DFT results

Compound, Symmetry, System, Functional, Remark, Result
AgCuGa2O4, P-6m2, electrons, r2SCAN+SOC, "The undoped crystal's own electrons and holes change the coefficient by 10 μV/K or more up to 10¹⁸ per cm³ at 600 K and up to 10¹⁹ at 900 K, and the second set's often at heavier doping and lower temperature too. Those values hang on the gap, and on giving electrons and holes the same relaxation time. r2SCAN usually makes a gap too narrow. HSE06 gives these bands a gap of 1.64 eV", S at carrier concentration 1e+18 cm⁻³ and T = 900 K -210 μV/K; S at carrier concentration 1e+19 cm⁻³ and T = 900 K -266 μV/K; S at carrier concentration 1e+20 cm⁻³ and T = 900 K -161 μV/K
orthorhombic Sc3CoC4, Immm, -, DFT-r2SCAN, -, phonon cut-off frequency ν_max 1065 cm⁻¹; mean phonon frequency 419 cm⁻¹; Debye temperature θ_D from the average phonon frequency 804 K; widest gap in the phonon density of states 283 cm⁻¹; energy of zero-point lattice vibrations 77.9 meV atom⁻¹; c_v at 298 K 0.591 J/(g K)
hexagonal Er3BeCrS7, P63, -, DFT-r2SCAN, -, u_rms of S along c at 298 K 0.081 Å; rms displacement of S perpendicular to c at 298 K 0.087 Å
tetragonal SrTe2, I4/mcm, electrons, HSE06+SOC, -, S at carrier concentration 1e+18 cm⁻³ and T = 900 K -398 μV/K; S at carrier concentration 1e+19 cm⁻³ and T = 900 K -557 μV/K; S at carrier concentration 1e+20 cm⁻³ and T = 900 K -369 μV/K; S at carrier concentration 1e+21 cm⁻³ and T = 900 K -181 μV/K